Computed values

the (100) surface of tetragonal (P42/nmc) HfO2, indexed on the primitive cell, bare, lowest termination found; r2SCAN+rVV10 (remark: not checked against measurements); surface energy: 1.73 J/m²
the (011) surface of polar orthorhombic (Pca21) ZrO2, polar axis c, bare, lowest termination found, mean of both sides, with O²⁻ added on the polarization's positive face and O²⁻ taken off on its negative one; r2SCAN+rVV10 (remark: not checked against measurements); surface energy: 1.79 J/m²
(112) surface of tetragonal (P42/nmc) Hf0.5Zr0.5O2, indexed on the primitive cell, with water at a chemical potential of -1.5 eV from a free molecule's energy at 0 K, lowest termination found; r2SCAN+rVV10 (remark: this method missed its lab check); surface energy: 1.55 J/m²
(01-12) surface of α (corundum, R-3c) Al2O3, bare, lowest termination found; r2SCAN+rVV10 (remark: not checked against measurements); surface energy: 2.19 J/m²
(101) surface of anatase (I41/amd) TiO2, with water at a chemical potential of -1.5 eV from a free molecule's energy at 0 K, lowest termination found; r2SCAN+rVV10 (remark: not checked against measurements); surface energy: 0.86 J/m²; water coverage: 0 H2O per nm²